[PBE] half-Heusler DyPdBi (remark: not the ground state): volume = 25.9 Å³ per atom